Computed values

At the HSE06 level, Sc_Hf-W_Hf in ordered Hf0.5Zr0.5O2 (Pc) (polar orthorhombic, layer-by-layer Hf/Zr ordering on (001), defect charge 0, total spin 1/2, defect point group ≈ C1) shows a total spin population on the Hf atoms of 0.01 electrons, a total spin population on the O atoms of 0.21 electrons, a total spin population on the Sc atoms of 0.00 electrons, a total spin population on the W atoms of 0.75 electrons and a total spin population on the Zr atoms of 0.03 electrons.

At the PBEsol on HSE06 geometries level, Sc_Hf-Ta_Hf in m-HfO2 (+1 charge state, S = 1/2, symmetry close to C1) shows a total spin population on the Hf atoms of -0.04 electrons, a total spin population on the O atoms of 1.05 electrons, a total spin population on the Sc atoms of -0.01 electrons and a total spin population on the Ta atoms of 0.00 electrons.